Calculated properties

compound & space group & system & theory & remark & energy of formation [eV] \\
\hline
La$_{2}$Ir$_{4}$ZnGe$_{3}$ & P-4m2 & H$_\text{i}$ (q = 0), vs. pure elements, 30 atoms/cell & vdW-DF-C09 & doubtful: it includes the strain energy of another functional's geometry & -0.06 \\
Ca$_{2}$AlNbO$_{6}$ & P2$_{1}$/c & v$_\text{O}$ (q = 0) (site 1 of 3), vs. pure elements, 40 atoms/cell & HSE06 & doubtful: it includes the strain energy of another functional's geometry & 6.65 \\
In$_{2}$GaAsSb$_{2}$ & P-4m2 & In$_\text{As}$ (q = 0), vs. pure elements, 24 atoms/cell & HSE06 & doubtful: it includes the strain energy of another functional's geometry & 2.17 \\
Li$_{4}$Sr$_{3}$Si$_{2}$N$_{6}$ & C2/m & Cu$_\text{i}$ (q = 0), vs. pure elements, 45 atoms/cell & r2SCAN+D3(BJ)-ATM & - & 4.61 \\
Ca2Rh3AlSi4 & P-4m2 & neutral Si vacancy (site 1 of 3), 30-atom cell, from the pure elements & WC & doubtful: it includes the strain energy of another functional's geometry & 1.76 \\
InAl3As2Sb2 & Cmm2 & neutral Sb-on-In antisite, 32-atom cell, from the pure elements & HSE06 & doubtful: it includes the strain energy of another functional's geometry & 1.86 \\
MgGa$_{2}$Se$_{2}$Te$_{2}$ & P1 & v$_\text{Te}$ (q = 0) (site 2 of 2), vs. pure elements, 35 atoms/cell & PBEsol & - & 2.01 \\
TaSn3S2Se6 & P3m1 & neutral Se-on-Sn antisite (site 3 of 3), 48-atom cell, from the pure elements & PET-MAD-S 1.6 (machine-learned potential) & doubtful: it includes the strain energy of another functional's geometry & 2.11 \\
Ba$_{2}$ZrGeO$_{6}$ & Fm-3m & v$_\text{Zr}$ (q = 0), vs. pure elements, 40 atoms/cell & PET-OMat-S (machine-learned potential) & - & 13.79 \\
MgAu$_{8}$Ga$_{2}$ & P-1 & v$_\text{Au}$ (q = 0) (site 1 of 4), vs. pure elements, 33 atoms/cell & r2SCAN & - & 0.23 \\
Ca$_{2}$CoIn$_{8}$ & P4/mmm & v$_\text{Ca}$ (q = 0), vs. pure elements, 33 atoms/cell & PBEsol & - & 1.96 \\
Rb2TlInO4 & P2/m & neutral Rb vacancy (site 2 of 2), 32-atom cell, from the pure elements & r2SCAN-L & doubtful: it includes the strain energy of another functional's geometry & 2.91 \\
D019 Mg3Y & P63/mmc & neutral Mg-on-Y antisite, 24-atom cell, Y-rich & OFR2 & doubtful: it includes the strain energy of another functional's geometry & 0.94 \\
magnesium hafnate & R-3 & v$_\text{Mg}$ (q = 0), vs. pure elements, 70 atoms/cell & r2SCAN+D3(BJ)-ATM & - & 10.15 \\
Y$_{5}$Ir$_{2}$Sb & Fmmm & v$_\text{Y}$ (q = 0) (3-fold site), vs. pure elements, 32 atoms/cell & PET-MAD-S 1.6 (machine-learned potential) & - & 2.69 \\
MgCu5 & F-43m & neutral Cu vacancy (6-fold site), 48-atom cell, Cu-rich & HSE06 & doubtful: it includes the strain energy of another functional's geometry & 0.60 \\